* ZB gallium(III) arsenide, biaxially strained by -3% in the (111) plane: GGA-PBEsol CBM effective mass 0.04 mₑ [observed: unstrained GaAs (cubic, F-43m): electron mass = 0.067 m_e (300 K)]